Computed values

According to r²SCAN with the coupling to phonons, Y₄ZnS₃ (R3̄m, no. 166) (spin-orbit: if heavy) has a r2SCAN electronic specific heat coefficient γ, including any spin-orbit correction of 14.74 mJ/(mol K²).

According to DFT-r2SCAN, Cu₄Zn₃Ga₂ (P4/mmm, no. 123) has a ρ of 8.12 g/cm^3, an energy relative to competing phases of 24 meV atom⁻¹, an E_coh per atom of 2.95 eV/atom and a N(EF) of 0.23 per eV per atom.

According to r²SCAN+rVV10, Ti3InN (Pm-3m) has a net magnetization of 0.0 μ_B/atom.

According to r²SCAN+rVV10, half-Heusler NbRuSb has a ρ of 9.04 g/cm^3, an energy relative to competing phases of -201 meV atom⁻¹ and an E_coh per atom of 5.94 eV/atom.

At the DFT-r2SCAN level, Ti₈C₃N₂ (C2/m, no. 12) shows a net magnetization of 0.0 μ_B/atom.

At the ensemble Monte Carlo (on r²SCAN's valleys corrected by HSE06) level, SrZn2As2 (P-3m1) (remark: with couplings borrowed from higher states) shows a relative decrease in electron velocity between the peak-velocity field and twice that field of 13 %, an electron peak velocity v_peak of 1.09 10⁷ cm/s, a field required for 90% of maximum electron velocity of 18 kV/cm, an electron drift mobility in the field direction from Monte Carlo simulation of 720 cm² V⁻¹ s⁻¹, an ensemble-averaged electron energy at a field strength of 20 kV/cm of 0.091 eV and a mean electron velocity over the first 50 nm of travel (E = 20 kV/cm) of 0.97 10⁷ cm/s.

According to DFT-r2SCAN, the (100) surface of Rb2PdP2 (Cmcm) (remark: perhaps lowered by a distortion) has a γ_surf of 0.4 J/m².

According to r²SCAN+U, BaCr3(P2O7)2 (P21/c) has a maximum local magnetic moment of 3.15 μB, a spontaneous magnetization of 0.00 T and a FM stabilisation energy against the most favourable competing order of -7 meV per magnetic atom.

At the phonons at Γ and the response to a field (r²SCAN+rVV10) level, RuGa₂ (Fddd, no. 70) shows a total (electronic + ionic) dielectric constant passed to AMSET of 59.9 and a ħω_po of 29 meV.

According to DFT-PBEsol, a (001)-oriented surface of C54 TiSi₂ (Fddd, no. 70) has a γ_surf of 2.1 J/m².

According to DFT-r2SCAN, Hf₅Si₄ (P4₁2₁2, no. 92) has a net magnetization of 0.0 μ_B/atom.

According to DFT-r2SCAN, GdCo4B4 (P42/nmc) has a net magnetization of 1.1 μ_B/atom.

At the r²SCAN+rVV10 with the gap of HSE06, with independent particles level, MgInGaTe4 (I-4) shows a max. principal RI (λ = 1550 nm) of 2.85.

At the DFT-r2SCAN level, Cu₂MnAlSe₄ (I4̄, no. 82) shows a net magnetization of 0.5 μ_B/atom.

According to Boltzmann equation in the hybrid HSE06, Ag₂B₂SeS₃ (C2, no. 5) (temperature: 300) has an orientationally averaged κph at T = 300 K from the BTE with HSE06 force constants of 1.81 W/(m K), a LTC in the most thermally resistive direction at 300 K from the phonon Boltzmann equation at the HSE06 level of 1.52 W/(m K), a ratio of maximum to minimum directional lattice thermal conductivity at 300 K from the Boltzmann transport equation with HSE06 of 1.29, a phonon ⟨Γ/ω⟩ at 300 K (HSE06, BTE) of 3.22 % and a wave-like tunneling fraction of κL at 300 K from the Boltzmann transport equation with HSE06 of 10.56 %.

According to r²SCAN+rVV10, the (100) surface of In4PbBi3 (I4/mcm) has an E_vac − EF of 4.0 eV.

At the DFT-r2SCAN level, CsCl-type IrAl shows a ρ of 13.58 g/cm^3, an energy relative to competing phases of -130 meV atom⁻¹, an E_coh per atom of 6.39 eV/atom and a N(EF) of 0.18 per eV per atom. Experimentally, it has a density of 13.709 g/cm³ (X-ray).

According to DFT-r2SCAN, Y₃Pd₂Au₃ (P4/mmm, no. 123) has a mean atomic volume of 21 Å³/atom.

According to DFT-r2SCAN, Na₂Sr₂Si₅O₁₃ (P1̄, no. 2) has a formation energy of -3.0 eV/atom.

According to r²SCAN, for the best-conducting or the mean polarisation, RhZn₆ (Cmmm, no. 65) has an energy of the lowest-lying plasmon mode for the most conducting or the mean polarization of 13.80 eV.

According to G0W0@r²SCAN (with r²SCAN's spin-orbit coupling added), AlSe (P6̄m2, no. 187) has a calculated direct QP gap (G₀W₀+SOC) of 3.46 eV and a calculated G0W0+SOC direct–fundamental gap difference of 0.97 eV.

According to MPB, on r²SCAN with the gap of HSE06, CsAs₃O₈ (C2/c, no. 15) has a minimum wavelength for anomalous GVD in a waveguide of 620 nm.

At the r²SCAN+U level, AuCrO4 (P-1) shows a phonon mean free path at 50% cumulative lattice thermal conductivity at 300 K (BTE, r2SCAN+U) of 62.4 nm, a relative weight of four-phonon processes in the scattering of heat-conducting phonons at 300 K (r2SCAN+U Boltzmann transport) of 4.2 % and a fraction of bulk lattice thermal conductivity retained at a grain size of 50 nm (300 K, r2SCAN+U) of 45.7 %.

According to DFT-HSE06, Sc₂SiTe (R3̄m, no. 166) has a formation energy of -1.1 eV/atom.

At the DFT-HSE06 level, ZrNbO4 (C2/m) shows a calculated lowest direct bandgap of 1.68 eV.

At the r²SCAN+U level, MgFeVMo₃O₁₄ (P1, no. 1) shows a bulk elastic modulus of 45 GPa.

At the TASK level, Zn₂Si₂As₃P (C2, no. 5) shows an excess of the minimum direct energy gap over Eg (DFT, TASK functional) of 0.02 eV.

At the DFT-r2SCAN level, InGaTe₃ (Cc, no. 9) shows a mean atomic volume of 35 Å³/atom.

According to r²SCAN+rVV10, Zr₃IrN (Cmcm, no. 63) has a mean atomic volume of 17 Å³/atom.

At the DFT-r2SCAN level, ZnMo₂O₇ (P2₁, no. 4) shows a max. k_t² of 3.9 %, a largest d33 over all crystal orientations of 9.2 pC/N, a largest e33 over all crystal orientations of 0.26 C/m2, a maximum e31,f of 0.35 C/m2, a maximum piezoelectric voltage constant g33 of 138.5 mV m/N and a max. harvester FoM e31,f²/ε of 1.9 GPa.

At the Boltzmann equation in r²SCAN level, LiNbO3-type ZnTiO₃ (R3c, no. 161) shows a wave-like tunneling fraction of the lattice thermal conductivity at 300 K from the Boltzmann transport equation with r2SCAN of 11.27 %, a κph anisotropy ratio (max/min, 300 K, r2SCAN-BTE) of 1.11, a smallest principal value of the lattice thermal conductivity tensor at 300 K from the Boltzmann transport equation with r²SCAN of 5.09 W/(m K), a r2SCAN BTE mode-averaged phonon linewidth normalized by frequency at 300 K of 3.35 % and a r2SCAN direction-averaged lattice thermal conductivity κL at 300 K of 5.27 W/(m K).

At the first-order quasi-harmonic phonons in HSE06 (with r²SCAN's k-mesh correction) level, TiMoB2 (Amm2) shows a HSE06 volume at 300 K including vibrational effects of 10.20 Å³/atom and an absolute ratio of negative- to positive-Grüneisen mode contributions to thermal expansion at 300 K (HSE06) of 0.00 %.